Q: What does r2SCAN on HSE06 geometries give for Os at the Zr position (OsZr) in monoclinic ZrO2 [P21/c, monoclinic] (charge +3, spin 1/2, about C1 symmetry, nucleus: O with 1 Os at 1.84 Å and 2 Zr at 2.33 to 2.34 Å, 1.84 Å from the atom with the most spin) (remark: in a test radical the isotropic part was over 25% off the all-electron value)?
A: The isotropic ¹⁷O hyperfine coupling a is -10.5 MHz and the axial ¹⁷O hyperfine coupling b (A∥ = a + 2b) is -16.5 MHz.

Q: What does HSE06 on r2SCAN geometries give for the 24 Ga atoms in amorphous indium-gallium oxide (2:1 In:Ga) (non-defective cell, melt-quench realization 3) (remark: such values missed their lab check; a learned potential made the glass)?
A: The mean size of the quadrupole coupling C_Q of ⁷¹Ga (over all) is 19.5 MHz, the mean size of the quadrupole coupling C_Q of ⁷¹Ga (over the 12 bonded to 4 O) is 18.9 MHz and the mean size of the quadrupole coupling C_Q of ⁷¹Ga (over the 10 bonded to 5 O) is 21.6 MHz.

Task: estimate the transition-state theory on RPBE with r2SCAN+rVV10's prefactor result for one adsorbed Ni atom on an Au(111) substrate (remark: the same calculation in r2SCAN+rVV10 missed its lab check on barriers).
Answer: rate per path of hopping in the easiest direction (25 °C) 4.2e+10 s⁻¹ and rate per path of hopping in the easiest direction (100 °C) 1e+11 s⁻¹

Q: What does binary-encounter-Bethe (BEB) theory on Hartree-Fock orbitals with an ωB97M-V threshold give for gaseous BF3(OH2) (name: aquatrifluoroboron) (remark: this method missed its lab check; its ionization threshold is unsure)?
A: The peak total electron-impact ionization cross section is 6.38 Å².

Task: estimate the r2SCAN+rVV10 result for the reaction Ti* + 2 B(CH3)3(g) → [2 B in Ti's place, with 2 CH3 adsorbed]* + Ti(CH3)4(g) at a top Ti atom (originally bonded to 5 O) on bare rutile TiO2(110) (1.15 nm² cell) (remark: not checked against measurements; a state may be metastable; sensitive to the slab's thickness).
Answer: reaction energy of the conversion 2.69 eV

Q: What does HSE06 on r2SCAN geometries give for an O atom (bonded to 1 In, 1 Ga and 2 Zn; 2.62 Å from the defect) at interstitial H (charge +1; as a hydroxyl; nearest metals Ga at 2.5 Å, In at 2.6 Å, Zn at 2.7 Å, In at 2.8 Å and Ga at 2.8 Å) in non-crystalline In–Ga–Zn oxide with [In]:[Ga]:[Zn] = 2:3:1 (remark: such values missed their lab check; a learned potential made the glass)?
A: The quadrupole coupling C_Q of ¹⁷O is 2.09 MHz.

Task: estimate the HSE06-D3(BJ) result for the band of the antisymmetric Si-C stretch of CH3 bonded to Si (mixed with the motion of the slab's own bonds; rock of CH3 bonded to Si; 2 modes per cell) at the reacting site before the step O-SiMe3* + SiCl4 → O-SiCl3* + SiMe3Cl (earlier: SiMe3(NMe2) binds at O-H and loses NMe2 as HNMe2) on α-cristobalite SiO2(101) slab bearing 4.9 single silanols (≡Si-OH) per square nanometer of surface (cell area 1.6 nm²) (remark: such values missed their lab check in r2SCAN+rVV10; less sure, as it couples to atoms that were held).
Answer: harmonic wavenumber (intensity-weighted mean) 696 cm-1

Q: What does RPBE//r2SCAN+rVV10 give for the reaction Ge2H6(g) + H* → GeH3* + GeH4(g) (exchange with a surface group; the molecule's Ge atom gives one of its own H atoms to the leaving group, and takes the surface's) at a surface Sn atom next to Ge on Ge(001)-(2×1):H (2.56 nm² surface cell) (remark: not checked against measurements)?
A: The adsorption energy before reaction (negative if bound) is 0.34 eV and the reaction energy (from the separated reactants to the separated products, at the best site found) is -0.27 eV.

Q: What does r2SCAN molecular dynamics give for one impact of a neutral 50 eV Ar atom on restructured amorphous Si3N4 with fluorine and NH (incidence at 30° to the normal, projectile path 1.59 Å from H 1.0 Å under the surface top and 1.66 Å from N 1.8 Å under the surface top, 0 K slab, depths from the highest atom of the host, negative above it) (remark: one trajectory, not a mean; a learned potential made the glass)?
A: The gain in potential energy (at 0.8 fs) is -0.03 eV, the gain in potential energy (at 5 fs) is 0.01 eV, the gain in potential energy (at 9.2 fs) is 0.49 eV, the gain in potential energy (at 13.4 fs) is 2.26 eV, the gain in potential energy (at 17.8 fs) is 5.36 eV and the gain in potential energy (at 22.4 fs) is 9.31 eV.

Task: estimate the rev-vdW-DF2//r2SCAN+rVV10 result for the reaction SiMe3(NMe2) → SiMe3* + NMe2* (dissociative adsorption) on clean Re(0001) (1.05 nm² surface cell) (remark: not checked against measurements).
Answer: adsorption energy before reaction (negative if bound) -1.12 eV and reaction energy (from the separated reactants to the product) -1.66 eV

Task: estimate the DD-PBE0 on HSE06 geometries result for Ga on Hf's site next to N on O's site in HfZrO4 [Pc] (polar orthorhombic phase, Hf and Zr in alternate (001) planes, charge +1, spin 1/2, on the O site with 2 Hf and 1 Zr at a mean 2.11 Å, about C1 symmetry, nucleus: O with 1 N at 1.38 Å, 1 Hf at 2.14 Å and 1 Zr at 2.31 Å, 1.38 Å from the atom with the most spin).
Answer: isotropic ¹⁷O hyperfine coupling a -9.08 MHz, axial ¹⁷O hyperfine coupling b (A∥ = a + 2b) -23.2 MHz, quadrupole coupling eQVzz/h of ¹⁷O -11.8 MHz and net spin on the atom (in its Voronoi cell) 0.126 electrons

Q: What does HSE06 hybrid DFT give for a Nb–N defect pair (Nb_Hf–N_i) in monoclinic HfO2 (charge -1, spin 1/2, about C1 symmetry, nucleus: Hf with 7 O at 2.03 to 2.27 Å, 3.95 Å from the atom with the most spin) (remark: hardly checked against measurements for such a metal; this charge is never the stable one; the isotropic part lacks core polarization)?
A: The principal ¹⁷⁷Hf hyperfine value (smallest in size) is 5.38 MHz, the principal ¹⁷⁷Hf hyperfine value (middle in size) is 5.56 MHz and the principal ¹⁷⁷Hf hyperfine value (largest in size) is 6.18 MHz.

Q: What does HSE06 hybrid DFT give for a Ge3≡Ge• dangling bond near the SiO2/Ge(001) interface (1.0 Å into the Ge from interface 2, Fermi level at the VBM of Ge, against H2 molecules) (remark: one site in one model; not checked against measurements)?
A: The formation energy from the H-passivated site (charge +1) is 1.28 eV, the formation energy from the H-passivated site (charge 0) is 0.83 eV and the formation energy from the H-passivated site (charge -1) is 0.76 eV.

Task: estimate the r2SCAN on HSE06 geometries result for a La–H defect pair (La_Zr–H_i) in ZrSiO4 [I41/amd, tetragonal] (charge +1, spin 1/2, about C1 symmetry, nucleus: Si with 4 O at 1.61 to 1.67 Å, 2.99 Å from the atom with the most spin) (remark: this charge is never the stable one).
Answer: net spin on the atom (in its Voronoi cell) -0.005 electrons

Q: What does r2SCAN meta-GGA give for an Al–O defect pair (Al_Y–O_i) in cubic Y2O3 (charge +2, C1 symmetry, local vibrational mode: the 2nd highest of 3) (remark: its lab check passed, but had no case like this)?
A: The harmonic wavenumber is 680 cm-1 and the harmonic wavenumber (¹⁸O in place of ¹⁶O at the defect's O) is 671 cm-1.

Task: estimate the r2SCAN+rVV10 result for the ligand transfer O* + BBr3 → O-BBr2* + Br*, which hands Br to a top Sn atom (originally bonded to 5 O) on bare rutile SnO2(110) (1.29 nm² cell) (remark: sensitive to the slab's thickness).
Answer: zero-point correction to the adsorption energy before reaction 0.02 eV and zero-point correction to the reaction energy (from the separated reactants to the product) 0.04 eV